First-principles data

YPd7Au4 (P-1, no. 2)
functional: DFT-r2SCAN
Fermi-level DOS projected onto Y 4d orbitals (per eV per Y atom): 0.16
Fermi-level DOS projected onto Pd 4d orbitals (per eV per Pd atom): 0.26
Fermi-level DOS projected onto Au 5d orbitals (per eV per Au atom): 0.077

Dy2CoGe2 (C2/m)
functional: DFT-r2SCAN
Fermi-level DOS projected onto Dy 5d orbitals (per eV per Dy atom): 0.65
Fermi-level DOS projected onto Co 3d orbitals (per eV per Co atom): 0.58
Fermi-level DOS projected onto Ge 4s orbitals (per eV per Ge atom): 0.014
Fermi-level DOS projected onto Ge 4p orbitals (per eV per Ge atom): 0.15

ZrPd6Au5 (Cmmm, no. 65)
functional: DFT-r2SCAN
Fermi-level DOS projected onto Zr 4d orbitals (per eV per Zr atom): 0.49
Fermi-level DOS projected onto Pd 4d orbitals (per eV per Pd atom): 0.23
Fermi-level DOS projected onto Au 5d orbitals (per eV per Au atom): 0.11

hexagonal barium titanium sulfide (P63/mmc, no. 194)
functional: DFT-r2SCAN
Fermi-level DOS projected onto Ba 5d orbitals (per eV per Ba atom): 0.004
Fermi-level DOS projected onto Ti 3d orbitals (per eV per Ti atom): 0.059
Fermi-level DOS projected onto S 3p orbitals (per eV per S atom): 0.061

MnRuPtAl (F-43m, no. 216)
functional: DFT-r2SCAN
Fermi-level DOS projected onto Mn 3d orbitals (per eV per Mn atom): 0.29
Fermi-level DOS projected onto Ru 4d orbitals (per eV per Ru atom): 0.61
Fermi-level DOS projected onto Pt 5d orbitals (per eV per Pt atom): 0.14
Fermi-level DOS projected onto Al 3p orbitals (per eV per Al atom): 0.12

Y2Au3Si (Fmmm)
functional: DFT-r2SCAN
Fermi-level DOS projected onto Y 4d orbitals (per eV per Y atom): 0.84
Fermi-level DOS projected onto Au 5d orbitals (per eV per Au atom): 0.094
Fermi-level DOS projected onto Si 3p orbitals (per eV per Si atom): 0.65

In3Ga13 (Pmm2, no. 25)
functional: DFT-r2SCAN
Fermi-level DOS projected onto In 5s orbitals (per eV per In atom): 0.11
Fermi-level DOS projected onto In 5p orbitals (per eV per In atom): 0.23
Fermi-level DOS projected onto Ga 4s orbitals (per eV per Ga atom): 0.091
Fermi-level DOS projected onto Ga 4p orbitals (per eV per Ga atom): 0.28

YAgHgCd (F-43m)
functional: DFT-r2SCAN
Fermi-level DOS projected onto Y 4d orbitals (per eV per Y atom): 0.91
Fermi-level DOS projected onto Ag 4d orbitals (per eV per Ag atom): 0.042
Fermi-level DOS projected onto Hg 5d orbitals (per eV per Hg atom): 0.018
Fermi-level DOS projected onto Cd 4d orbitals (per eV per Cd atom): 0.009

RhPtB (Pmn21, no. 31)
functional: DFT-r2SCAN
Fermi-level DOS projected onto Rh 4d orbitals (per eV per Rh atom): 0.55
Fermi-level DOS projected onto Pt 5d orbitals (per eV per Pt atom): 0.30
Fermi-level DOS projected onto B 2p orbitals (per eV per B atom): 0.067

MgNi5P (P4/mmm, no. 123)
functional: DFT-r2SCAN
Fermi-level DOS projected onto Ni 3d orbitals (per eV per Ni atom): 0.73
Fermi-level DOS projected onto P 3p orbitals (per eV per P atom): 0.14

Ca2Pd2Zn15 (R-3m)
functional: DFT-r2SCAN
Fermi-level DOS projected onto Ca 3d orbitals (per eV per Ca atom): 0.51
Fermi-level DOS projected onto Pd 4d orbitals (per eV per Pd atom): 0.16
Fermi-level DOS projected onto Zn 3d orbitals (per eV per Zn atom): 0.007

Co4Ni8Pt (C2/m)
functional: DFT-r2SCAN
Fermi-level DOS projected onto Co 3d orbitals (per eV per Co atom): 0.99
Fermi-level DOS projected onto Ni 3d orbitals (per eV per Ni atom): 0.87
Fermi-level DOS projected onto Pt 5d orbitals (per eV per Pt atom): 0.53